1. GdMoO₄F(010) (P2₁/c): DFT (r2SCAN) γ_surf 0.48 J m-2
2. Hg₁₂Cd₁₁BeO₂₄(010) (C2/m): DFT (r2SCAN) (remark: perhaps lowered by a distortion) γ_surf 0.60 J m-2
3. RbYS2 (R-3m), (10-11) surface: DFT (r2SCAN) γ_surf 0.56 J m-2
4. MgHfBr₆(2-1-16) (P-31c): r²SCAN+rVV10 γ_surf 0.21 J m-2
5. Ba24MnSn7O40 (I-4), (101) surface: DFT (r2SCAN) γ_surf 0.77 J m-2
6. NdCoSi₂(130) (Cmcm), NM calculation: DFT (r2SCAN) γ_surf 1.53 J m-2
7. Ti₂Ni₃Si(0001) (P6₃/mmc), NM calculation: DFT-PBEsol γ_surf 2.38 J m-2
8. Cu₂ZnGeTe₂S₂(010) (P1): DFT (r2SCAN) γ_surf 0.43 J m-2
9. Pd2BiTe (P-6m2), (11-22) surface: DFT (r2SCAN) γ_surf 0.58 J m-2
10. Ti₃NbAl₂(10-13) (P-3m1): DFT (r2SCAN) γ_surf 2.18 J m-2
11. Mn₂FeSi(110) (F-43m): DFT-PBEsol γ_surf 3.03 J m-2
12. Cd₃ZnTe₄(210) (P-43m): r²SCAN+rVV10 γ_surf 0.46 J m-2
13. Ti2WB2 (P4/mbm), (221) surface: DFT (r2SCAN) γ_surf 3.43 J m-2
14. In₂GeSe₄(201) (C2/m): r²SCAN+rVV10 γ_surf 0.32 J m-2
15. TaMoB(001) (Cmcm): DFT (r2SCAN) γ_surf 3.65 J m-2
16. ScZrSb(112) (I4/mmm): DFT (r2SCAN) γ_surf 1.22 J m-2
17. Zr₃InN(001) (Cmcm): DFT (LDA) γ_surf 1.97 J m-2
18. Hf₃Zr₂Al₂Si₂(100) (P2₁/c): DFT (r2SCAN) γ_surf 1.88 J m-2
19. Sb₅Se₈(111) (F-43m): r²SCAN+rVV10 γ_surf 0.24 J m-2
20. Ga₇Al₂₄WN₃₂(-111) (P1): DFT (r2SCAN) γ_surf 2.19 J m-2
21. Ti₂ReOs(100) (Fm-3m): r²SCAN+rVV10 γ_surf 3.69 J m-2
22. Ti₆ON₂(112) (P4₂/mnm): DFT (r2SCAN) γ_surf 2.46 J m-2
23. Hf₃Cu₄Ga₄(015) (Immm): DFT (r2SCAN) γ_surf 1.82 J m-2
24. SrLaAgS₃(100) (C2/m): DFT (r2SCAN) γ_surf 0.41 J m-2
25. InSbSe₃(11-20) (R3m): r²SCAN+rVV10 γ_surf 0.52 J m-2
26. Ti₃IrN(011) (Cmcm): DFT-PBEsol γ_surf 2.29 J m-2
27. Ni₄GaGe₃(31-2) (Cm), NM calculation: DFT (r2SCAN) γ_surf 1.48 J m-2
28. La₄AgO₇(001) (C2/m): DFT (r2SCAN) γ_surf 0.92 J m-2
29. chalcopyrite silver gallium telluride(102): DFT (r2SCAN) γ_surf 0.31 J m-2
30. palladium(II) selenide (PdSe) (P4₂/m), (110) surface: r²SCAN+rVV10 γ_surf 0.93 J m-2
31. ErAsTe (Pnma), (102) surface: r²SCAN+rVV10 γ_surf 0.93 J m-2
32. Ti₂NbSi(100) (P4₂/n): DFT (r2SCAN) γ_surf 2.38 J m-2